Calculated properties

Calculations on La2PtCuSn4 [Amm2, no. 38] with r²SCAN yield a plasma frequency ωp of 2.98 eV, an rms Fermi velocity ⟨v_F²⟩^(1/2) of 5.37 ×10⁵ m/s, a product of resistivity and mean free path of 33.0 ×10⁻¹⁶ Ω m², a minimum plasma frequency of 2.37 eV, an ωp,max of 3.46 eV and a ρ0λ along the best axis of 26.1 ×10⁻¹⁶ Ω m².

Calculations on KOsP [P4/nmm, no. 129] with r2SCAN+rVV10 yield a shortest Os–P bond length of 2.34 Å and a shortest K–P bond length of 3.30 Å.